First-principles data

Task: estimate the r2SCAN molecular dynamics result for one impact of a neutral 25 eV Cl atom on bare a-InGaZnO4 surface (normally incident, aimed 0.86 Å from O at depth 2.0 Å and 1.02 Å from Zn at depth 2.0 Å, substrate temperature 0 K, depths relative to the highest substrate atom, negative above it) (remark: one trajectory, not a mean; a learned potential made the glass).
Answer: projectile's kinetic energy 0.8 fs into the simulation 25.19 eV, projectile's kinetic energy 6.1 fs into the simulation 25.37 eV, projectile's kinetic energy 11.5 fs into the simulation 25.74 eV, projectile's kinetic energy 16.8 fs into the simulation 25.20 eV, projectile's kinetic energy 22.5 fs into the simulation 16.69 eV and projectile's kinetic energy 25.6 fs into the simulation 9.27 eV